DFT results

gas-phase DEA reaction GaOI + e⁻ → GaI⁻ + O | ωB97M-V//ωB97X-D3(BJ) (remark: not checked against measurements) | 0 K thermochemical limit for the reaction 2.57 eV